Computed values

Q: What does PBEsol on rescaled r²SCAN geometries give for He migration by the interstitial mechanism in TaN (P-62m) (remark: not checked against measurements)?
A: The activation barrier for 3D migration neglecting zero-point vibrational energy is 2.71 eV and the activation energy for three-dimensional migration including r2SCAN zero-point energy is 2.67 eV.

Q: What does r2SCAN meta-GGA give for Cl interstitial in amorphous In-Ga-Zn-O (In:Ga:Zn = 2:2:1) (at a site where it rests at charge -1 as a chloride ion, with Cl bonded to In at 2.54 Å, Fermi level at the conduction band minimum, against ½Cl2) (remark: a learned potential made the glass; not checked against measurements; one site in one model; includes a lasting rearrangement of the glass)?
A: The charged-state formation energy (q = -1) is -1.59 eV.

Task: estimate the r²SCAN on HSE06 geometries result for a vanadium atom occupying a Si lattice site adjacent to a Si-on-C antisite in 4H-carborundum (4H polytype, charge 0, spin 1/2, on the quasi-cubic site of C and the quasi-cubic site of Si, about C1 symmetry, nucleus: C with 3 Si at 1.85 to 1.86 Å and 1 V at 1.99 Å, 1.99 Å from the atom with the most spin).
Answer: spin density integrated over the atom's Voronoi cell 0.021 electrons

Q: What does DFT (PBEsol) give for the band of the Si-O stretch of OH bonded to Hf and Si (mixed with the torsion of OH bonded to Si; 2 modes per cell) at the reacting site before the step Hf-O-H* + Hf(NMe2)4 → Hf-O-Hf(NMe2)3* + HNMe2 (earlier: HfCl4 binds at O-H and loses Cl as HCl, then H2O replaces the grafted group's Cl with OH, releasing HCl (three times)) on (101) surface of α-cristobalite SiO2 with 4.9 Q³ silanols/nm² (1.6 nm² cell) (remark: not checked against measurements; rough, from few k-points)?
A: The per-cell infrared absorption intensity summed over x and y in the surface plane is 270 km/mol.

Q: What does harmonic transition-state theory on RPBE//rev-vdW-DF2 give for the reaction MoH2(Cp)* → MoH(Cp)* + H* on Mo/Si-terminated tetragonal MoSi2(110)?
A: The lg(k_fwd/s⁻¹) at 200 °C is 9.7, the lg(k_fwd/s⁻¹) at 300 °C is 10.3, the lg(k_fwd/s⁻¹) at 400 °C is 10.8 and the log₁₀(k_−1/s⁻¹), reverse step, per site with θ = 1 for each reacting adsorbate, T = 300 °C is 8.3.

Q: What does r²SCAN on r²SCAN+rVV10 geometries give for a surface Zr atom (bonded to 6 O, and to Cl of the adsorbate; 1.1 Å below the adsorbate-free surface's top heavy atom; one of 2 alike) beside intact adsorbed TaCl5 on pristine (-111) facet of m-ZrO2 (coverage 0.75 per nm²)?
A: The ground-state QTAIM charge of Zr is 2.65 e, the Bader charge of Zr with the core hole (hole charge included) is 2.68 e and the highest minus lowest initial-state Zr 3d5/2 core-level shift (CLS) among like atoms is 0.14 eV.

Q: What does r2SCAN meta-GGA give for an O atom (bonded to 3 In and 1 Ga; 2.56 Å from the defect) at an O vacancy holding two H (charge 0; as two H on metals; the missing O was bonded to 1 In and 2 Ga; nearest metals Ga at 2.0 Å, In at 2.1 Å, Ga at 2.5 Å, In at 3.0 Å and Ga at 3.4 Å) in amorphous InGaZnO_x (In/Ga/Zn molar ratio 2/3/1) (remark: such values missed their lab check; a learned potential made the glass)?
A: The C_Q(¹⁷O) is -1.57 MHz and the quadrupole asymmetry parameter η is 0.06.

Task: estimate the r2SCAN meta-GGA result for C on O's site near the interface of amorphous SiO2 on β-Ga2O3(-201) (3.2 Å into the β-Ga2O3 from interface 1) (remark: one site in one model; includes a wider rearrangement of the stack; an unsure charge correction; the same calculation in HSE06 missed its lab check).
Answer: ε(+4/-2) above the β-Ga2O3 valence band maximum 1.95 eV

Task: estimate the ωB97M-V/SMD//B3LYP-D4 with 12 explicit outer waters result for the ligand-exchange equilibrium [Zr(OH)2(H2O)6]²⁺ + C7H6O3 ⇌ [Zr(C7H4O3)(H2O)6]²⁺ + 2 H2O in water (ligand, in any protonation state: salicylate) (remark: not checked against measurements, and ωB97M-V/SMD's mean absolute error on binding constants is 2.5 log units).
Answer: logarithmic equilibrium constant log K at 25 °C 8.7 and ΔG°_rxn(25 °C) -49.4 kJ mol⁻¹

Task: estimate the rev-vdW-DF2 result for HCOOH* → HCOO* + H* on Ru(0001) at a p-cymene precoverage of 0.6 nm⁻² (1.59 nm² cell, cymene: p-cymene) (remark: not checked against measurements).
Answer: reaction energy with each species adsorbed separately -1.09 eV

Task: estimate the harmonic transition-state theory on r²SCAN+rVV10//rev-vdW-DF2 result for MoO2F2(a) → MoOF2(a) + O(a) on the Mo(110) surface with a preadsorbed fluorine density of 10.7 atoms/nm² (1.12 nm² cell) (remark: the same calculation in rev-vdW-DF2 missed its lab check on clean surfaces' barriers; the layer has a lower arrangement that the search missed; the layer rearranges into a higher form than its reference, and a lower one may exist; only an estimate, as no saddle converged; may be too fast, as any rise to the separated fragments isn't counted).
Answer: decadic logarithm of the reactive sticking coefficient at 300 °C in the absence of blocking by the layer 0.0

Q: What does HSE06 on r²SCAN+rVV10 geometries give for cubic zinc blende AlN with As replacing 4.17% of the anions (stress-free, Al48N46As2 cell) (remark: not checked against measurements)?
A: The E − E_wz is 58.6 meV per formula unit.

Task: estimate the r²SCAN+rVV10//rev-vdW-DF2 result for the loss of the acetylacetonate ligand from Al(CH3CH(CH2)CH3)(acac)* to give Al(CH3CH(CH2)CH3)* and acac* on Al/Ru-terminated RuAl(110) (acac: acetylacetonate) (remark: the same calculation in rev-vdW-DF2 missed its lab check; DFT didn't follow the whole path; the slab's lower magnetic state isn't used).
Answer: activation energy (E_a) relative to the adsorbed reactant state 1.03 eV

Q: What does LAK on r²SCAN geometries give for an O atom (bonded to 2 In and 1 Ga; 2.56 Å from the defect) at interstitial H (charge +1; as a hydroxyl; nearest metals Ga at 2.3 Å, In at 2.6 Å, Ga at 2.7 Å, In at 2.9 Å and In at 2.9 Å) in indium gallium oxide (amorphous, 1 In per 5 Ga) (remark: such values missed their lab check; a learned potential made the glass)?
A: The C_Q(¹⁷O) is 5.08 MHz.

Q: What does LAK on r²SCAN geometries give for an In atom (bonded to 6 O; 3.47 Å from the defect) at an O vacancy (charge +2; the missing O was bonded to 3 In and 1 Zn; nearest metals In at 2.2 Å, Zn at 2.2 Å, In at 2.5 Å, In at 2.5 Å and Zn at 3.2 Å) in amorphous In-Zn oxide (In:Zn = 1:2) (remark: such values missed their lab check, which had only other elements; a learned potential made the glass; includes a lasting rearrangement of the glass)?
A: The C_Q(¹¹⁵In) is -145 MHz.

Task: estimate the HSE06-D3(BJ)//r²SCAN+rVV10 with a CCSD(T) cluster correction result for the etch step (*Si)3SiI + HI(g) → (*Si)2SiI2 + *SiH (HI breaking the Si-Si back bond) on Si(111):H (1 H per top Si) (1.15 nm² cell) (remark: r2SCAN+rVV10 missed its lab check on barriers).
Answer: reaction barrier measured from the adsorbed initial state 2.29 eV, TS energy relative to isolated reactants 2.06 eV, reverse barrier 1.36 eV and overall E_a (max. rise from any state to a later state) 2.29 eV